MS-PBEl gives a neutral C vacancy (site 2 of 2) in Ti5C4O in R-3m (40-atom cell) an electronic DOS in a window of about ±0.4 eV centered on the Fermi energy of 0.317 states/eV per atom.
HSE12 predicts that a (100)-oriented surface of Ti6CN2O3 in C2/m, #12 (6.4 Å film) has an E_vac − EF of 2.05 eV.
r²SCAN+D3(BJ) gives Sb substituting for Se (site 3 of 4) in Ti2WMoSe8 in Imm2 (1 in 16) a ΔE_sub of 2.16 eV.
GGA-PBEsol predicts that a (11-20)-oriented surface of AgZnGa in P3m1, #156 (4.4 Å film) has a surface energy per unit area of 0.92 J/m².
r²SCAN gives TiNbO4 in Pmma an electronic DOS in a window of about ±0.4 eV centered on the Fermi energy of 0.328 states/eV per atom, a spin polarisation near the Fermi level of 73.93 % and a highest spin magnetic moment among all atomic sites of 0.327 μ_B.
PET-OMat-S (machine-learned potential) gives HfTiTe3 in P21/m, #11 a volume of 26.5 Å³ per atom.
MN12-L gives CsKLi2Cd2O4 in Cm, #8 (remark: doubtful) a harmonic average of the effective mass of holes over crystal directions of 2.000 mₑ.
r²SCAN+rVV10 predicts that the (010) surface of CoPTe in P21/c (11.5 Å film) has an ionization energy of 4.95 eV.